DFT results

| Crystal | Space group | System | Theory | Result | lab value |
|---|---|---|---|---|---|
| trigonal ordered Ga0.25Al0.75Se | P3m1 | - | HSE | heat of formation -0.81 eV atom⁻¹ | - |
| alpha-molybdenum ditelluride | - | - | G0W0 with spin-orbit coupling | theoretical bandgap 1.07 eV | band gap = 1.0 eV (2H, indirect, bulk) |
| monoclinic barium metavanadate (BaV2O6) | C2/m | (20-1) surface | r²SCAN+rVV10 | surface energy σ 0.49 J m⁻² | - |
| CuAu-ordered GaAlN2 | P-4m2 | temperature: 300, mass of: Al, mass: 69.7 | Boltzmann equation in r²SCAN, with Al's mass set to 69.7 | relative coherence contribution to the lattice thermal conductivity at 300 K (BTE, r2SCAN, one element's mass changed) 0.02 %; r2SCAN BTE 4ph share of heat-carrying phonon scattering at T = 300 K with mass substitution on one element 5.9 %; κ-weighted median phonon MFP at 300 K with mass substitution on one element (Boltzmann transport, r2SCAN meta-GGA) 239.9 nm; BTE-calculated LTC along the a axis at 300 K using r2SCAN with one element assigned a different mass 230.98 W m-1 K-1; r2SCAN lattice thermal conductivity κ_lat in the b direction at 300 K from the Boltzmann transport equation with one element's mass altered 230.98 W m-1 K-1; lattice thermal conductivity along the c axis at 300 K (BTE, r2SCAN, one element's mass modified) 215.72 W m-1 K-1 | - |
| rhombohedral BaSr3Zn4Sn19 | R3c | - | r²SCAN+rVV10 | atomic volume 31.6 A^3/atom | - |
| Tl2LaSbS4 | C2 | - | HSE | theoretical bandgap 1.67 eV | - |
| rhombohedral GaSnBi | R3m | - | r²SCAN+rVV10 | atomic volume 26.0 A^3/atom | - |
| CdSb2Te4 | R-3m | - | r²SCAN+rVV10 | G-modulus 17 GPa; E 43 GPa | - |